First-principles data

## CaPtAl₃ in I4mm, no. 107
TPSS results
ΔE_f: -0.62 eV per atom

## ZrIrAl in P6₃/mmc, no. 194
r2SCAN+rVV10 results
electronic density of states near the Fermi level (within about 0.2 eV): 0.410 states/eV per atom